{"compound": "C40 TaGe2", "space_group": "P6422", "system": "(10-10) surface, ending in half a plane of Ta over 2 Ge", "method": "r2SCAN", "tensile surface stress τ averaged over in-plane directions [N/m]": 1.2}
{"compound": "TaSiAs", "space_group": "P4/nmm, tetragonal", "system": "(100) surface, terminated by TaSiAs over TaSiAs", "method": "r2SCAN", "tensile surface stress τ averaged over in-plane directions [N/m]": 0.9}
{"compound": "B2S3", "space_group": "P21/c, monoclinic", "system": "(100) surface, terminated by B over 2 S and B", "method": "r²SCAN+rVV10", "tensile surface stress τ averaged over in-plane directions [N/m]": 0.0}
{"compound": "Bi2Eu3S4F4", "space_group": "I4/mmm, tetragonal", "system": "(001) surface, terminated by BiS over S", "method": "r²SCAN+rVV10", "tensile surface stress τ averaged over in-plane directions [N/m]": 0.0}
{"compound": "Ca2MoO4", "space_group": "Pbca", "system": "(100) surface, ending in O over O and Ca2Mo", "method": "r²SCAN+U", "tensile surface stress τ averaged over in-plane directions [N/m]": 0.0}
{"compound": "Bi2Ge2O7", "space_group": "C2/m, monoclinic", "system": "(010) surface, terminated by Bi over 2 O", "method": "r2SCAN", "tensile surface stress τ averaged over in-plane directions [N/m]": 1.2}
{"compound": "BaMg2Ge2", "space_group": "I4/mmm", "system": "(001) surface, ending in half a plane of Ba over Ge", "method": "r2SCAN", "tensile surface stress τ averaged over in-plane directions [N/m]": 0.7}
{"compound": "AlRu6Si5", "space_group": "Immm, orthorhombic", "system": "(011) surface, terminated by half a plane of Al over Ru", "method": "r2SCAN", "tensile surface stress τ averaged over in-plane directions [N/m]": 2.3}
{"compound": "BaSrMgSbP", "space_group": "Cmc21", "system": "(010) surface, ending in Ba over P", "method": "r²SCAN+rVV10", "tensile surface stress τ averaged over in-plane directions [N/m]": -0.7}
{"compound": "GaIrCa4", "space_group": "C2/c, monoclinic", "system": "(010) surface, terminated by 2 Ca over Ga", "method": "r2SCAN", "tensile surface stress τ averaged over in-plane directions [N/m]": -0.1}
{"compound": "Rh2YGe2", "space_group": "I4/mmm, tetragonal", "system": "(101) surface, terminated by half a plane of Y over Rh", "method": "r2SCAN", "tensile surface stress τ averaged over in-plane directions [N/m]": 0.1}
{"compound": "V2Sc2O7", "space_group": "P-1, triclinic", "system": "(100) surface, terminated by O over O and Sc", "method": "r²SCAN+U", "tensile surface stress τ averaged over in-plane directions [N/m]": 1.7}
{"compound": "Ag2PO3F", "space_group": "C2/c, monoclinic", "system": "(100) surface, terminated by O (out of OF) over P, O, F (out of OF) and Ag", "method": "r2SCAN", "tensile surface stress τ averaged over in-plane directions [N/m]": -0.3}
{"compound": "NiAs-type IrSb", "system": "(10-10) surface, terminated by Sb over 2 Ir", "method": "r2SCAN", "tensile surface stress τ averaged over in-plane directions [N/m]": 0.2}
{"compound": "Mn3As2", "space_group": "C2/m, monoclinic", "system": "(101) surface, terminated by half a plane of Mn over half a plane of Mn, As, As, 2 Mn, half a plane of Mn, half a plane of Mn and As", "method": "r2SCAN", "tensile surface stress τ averaged over in-plane directions [N/m]": 0.7}
{"compound": "ScY2N3", "space_group": "P-3m1, trigonal", "system": "(10-11) surface, terminated by half a plane of Sc over N", "method": "r2SCAN", "tensile surface stress τ averaged over in-plane directions [N/m]": 0.1}
{"compound": "NiEuSi2", "space_group": "Cmcm, orthorhombic", "system": "(001) surface, terminated by NiEuSi2 over NiEuSi2", "method": "r2SCAN", "tensile surface stress τ averaged over in-plane directions [N/m]": 2.1}
{"compound": "CuSmS2", "space_group": "P21/c, monoclinic", "system": "(010) surface, terminated by Sm over S", "method": "r2SCAN", "remark": "4f levels left out", "tensile surface stress τ averaged over in-plane directions [N/m]": -0.9}
{"compound": "La4Ni2Zn3", "space_group": "P2/m", "system": "(10-1) surface, ending in Ni over La", "method": "r2SCAN", "tensile surface stress τ averaged over in-plane directions [N/m]": 0.3}
{"compound": "Ag2CuSbS4", "space_group": "I-42m", "system": "(001) surface, ending in half a plane of Ag over 2 S", "method": "r2SCAN", "tensile surface stress τ averaged over in-plane directions [N/m]": -0.4}
{"compound": "LaSiP3", "space_group": "P21/c, monoclinic", "system": "(102) surface, terminated by La over P", "method": "r2SCAN", "tensile surface stress τ averaged over in-plane directions [N/m]": 1.4}
{"compound": "CuMnSb", "space_group": "F-43m, cubic", "system": "(110) surface, terminated by CuMnSb over CuMnSb", "method": "r2SCAN", "tensile surface stress τ averaged over in-plane directions [N/m]": 1.2}
{"compound": "cubic Na3PSe4", "system": "(100) surface, terminated by 2 Se over Na3P", "method": "r2SCAN", "tensile surface stress τ averaged over in-plane directions [N/m]": 0.7}
{"compound": "Ca5MgIn4", "space_group": "P4/mmm", "system": "(110) surface, ending in Ca5MgIn4 over Ca5MgIn4", "method": "r2SCAN", "tensile surface stress τ averaged over in-plane directions [N/m]": 0.8}
{"compound": "Ho5Sb3", "space_group": "P63/mcm, hexagonal", "system": "(10-10) surface, terminated by Sb over Ho", "method": "r²SCAN+rVV10", "tensile surface stress τ averaged over in-plane directions [N/m]": 1.4}
{"compound": "rock-salt CaTe", "space_group": "Fm-3m", "system": "(100) surface, ending in CaTe over CaTe", "method": "r²SCAN+rVV10", "tensile surface stress τ averaged over in-plane directions [N/m]": 0.8}
{"compound": "YbNaS2", "space_group": "R-3m, rhombohedral", "system": "(10-14) surface, terminated by S over NaYb", "method": "r2SCAN", "tensile surface stress τ averaged over in-plane directions [N/m]": 0.7}
{"compound": "BeZn3S4", "space_group": "I-42m, tetragonal", "system": "(102) surface, terminated by S over Zn3BeS2", "method": "r2SCAN", "tensile surface stress τ averaged over in-plane directions [N/m]": 0.2}
{"compound": "V2MgCu2O8", "space_group": "P21/c, monoclinic", "system": "(001) surface, terminated by O over Mg", "method": "r2SCAN", "tensile surface stress τ averaged over in-plane directions [N/m]": -0.1}
{"compound": "Co3ZrB2", "space_group": "R-3m, rhombohedral", "system": "(10-11) surface, terminated by half a plane of Co over 2 B", "method": "r2SCAN", "tensile surface stress τ averaged over in-plane directions [N/m]": 2.9}
{"compound": "LaRuBN", "space_group": "P4/nmm", "system": "(100) surface, ending in LaRuBN over LaRuBN", "method": "r2SCAN", "tensile surface stress τ averaged over in-plane directions [N/m]": 2.1}
{"compound": "Ti2GeSi3", "space_group": "Pmmn, orthorhombic", "system": "(010) surface, terminated by Ti2GeSi3 over Ti2GeSi3", "method": "r2SCAN", "tensile surface stress τ averaged over in-plane directions [N/m]": 2.4}